Calculated properties

| formula | system | theory | remark | energy relative to the polar form [meV per 4-atom cell] |
|---|---|---|---|---|
| SnS-type GeS monolayer | at +2% strain along the zigzag axis with the other axis held, in a form with no polar shift, on the polar form's lattice | r²SCAN+rVV10 | not checked against measurements | 841.52 |
| an SnS-type monolayer of SnSe | at +2% strain along the armchair axis with the other axis held, in a form with the cell's two metals shifted opposite ways, on the polar form's lattice | r²SCAN | not checked against measurements | 100.64 |
| SnS-type SnTe monolayer | at +2% strain along the armchair axis with the other axis held, in a form with the cell's two metals shifted opposite ways, on the polar form's lattice | r²SCAN | not checked against measurements | 67.42 |
| SnS-type GeSe monolayer | at +1% biaxial strain, in a form with the cell's two metals shifted opposite ways, on the polar form's lattice | r²SCAN | not checked against measurements | 226.62 |
| one-monolayer-thick SnS nanosheet adopting the SnS structure type | at -2% strain along the armchair axis with the other axis held, in a form with no polar shift, on the polar form's lattice | PBEsol | not checked against measurements; it has no polar well | 0.00 |